Calculated properties

DFT (r2SCAN) gives Ba3Rh(CN)3 (P63/m) a volume of 21.6 Å³/atom.
DFT (r2SCAN) gives Cs₂AgHgF₆ (I4/mmm, No. 139) a Neel temperature of 13 K, a mean field temperature of 23 K, a Curie Weiss temperature of -8.0 K and a magnon bandwidth of 17 meV.
DFT (r2SCAN) predicts that NbNi₄Au (F4̄3m, No. 216) has a states at the Fermi level per eV per atom of its element (Nb 4d) of 0.41, a states at the Fermi level per eV per atom of its element (Ni 3d) of 0.68 and a states at the Fermi level per eV per atom of its element (Au 5d) of 0.052.
r2SCAN+rVV10 gives Cs2GdYTe4 (P-3m1) a mean Bader basin volume (Cs) of 39.6 Å³, a mean Bader basin volume (Gd) of 19.1 Å³, a mean Bader basin volume (Y) of 16.8 Å³ and a mean Bader basin volume (Te) of 49.2 Å³.
DFT (r2SCAN) gives Ce₃Ir₂B₂N₃ (I4/mmm, No. 139) a volume of 14.4 Å³/atom.
DFT (r2SCAN) gives Mg₃B₇O₁₃S (I4̄c2, No. 120) an electron density of states mass of 5.1 m_e, an effective density of conduction states at 300 K of 2.9e+20 per cm³, a distance to the next conduction band of its spin of 0.00 eV, a hole mass of 7.8 m_e, a hole density of states mass of 6.5 m_e and an effective density of valence states at 300 K of 4.2e+20 per cm³.
DFT (r2SCAN) predicts that Y2IrZn (Amm2) has a field gradient Vzz (Zn) of 5.70 ×10²¹ V/m², a field gradient's asymmetry (Zn) of 0.63, a quadrupole coupling size (Zn) of 16.8 MHz and a highest NQR line (Zn) of 4.73 MHz.
DFT (r2SCAN) predicts that Ca3Pd4Zn4 (Immm) has a unscreened plasma energy of free electrons of 4.62 eV, a least unscreened plasma energy over polarisations of 3.98 eV, a lowest plasmon of 7.18 eV, a plasmonic quality −ε1/ε2 at 633 nm of 0.83, a sunlight absorbed by an opaque piece of 31 % and a daylight through a 10 nm film of 38 %.
DFT (r2SCAN) predicts that Sc₃PdGa₅ (P6̄2m, No. 189) has an interband ε2 (0.5 eV) of 23, an interband ε2 (0.75 eV) of 36, an interband ε2 (1 eV) of 26, an interband ε2 (1.25 eV) of 23, an interband ε2 (1.5 eV) of 22 and an interband ε2 (2 eV) of 29.
DFT (r2SCAN) gives Cr3Mn3P2 (C2) a bulk modulus of 74 GPa.
DFT (r2SCAN) gives YAg2 (I4/mmm) an elastic constant (C11) of 103 GPa, an elastic constant (C12) of 71.5 GPa, an elastic constant (C13) of 64.9 GPa, an elastic constant (C33) of 139 GPa, an elastic constant (C44) of 31.9 GPa and an elastic constant (C66) of 64.3 GPa.
r2SCAN+rVV10 gives Ag₂PbIrCl₈ (P2/m, No. 10) a plasma frequency of 1.17 eV, a rms Fermi velocity of 1.57 ×10⁵ m/s, a resistivity times mean free path of 60.4 ×10⁻¹⁶ Ω m², a lowest plasma frequency of 0.82 eV, a highest plasma frequency of 1.36 eV and a resistivity times mean free path along best axis of 44.6 ×10⁻¹⁶ Ω m².
DFT (r2SCAN) predicts that Nb₃FeN (Cmcm, No. 63) has a resistivity times mean free path along worst axis of 26.0 ×10⁻¹⁶ Ω m².
DFT (r2SCAN) predicts that ordered CrAs₀.₇₅P₀.₂₅ (Pmm2, No. 25) has a log moment slope with log volume of 0.79 and a hydrostatic bulk modulus of 105 GPa.
r2SCAN shifted to the HSE06 gap gives Zn₃AsP (P2₁/m, No. 11) a calculated onset above band gap of 0.08 eV, an onset of direct absorption at 10 per μm of 1.81 eV, a direct absorption at 589 nm of 19 per μm and an efficiency of an ideal solar cell 0.5 μm thick by direct absorption of 7.8 %.
DFT (r2SCAN) gives Fe₃Co₄ (Cm, No. 8) a magnetic moment of 2.29 μB/atom.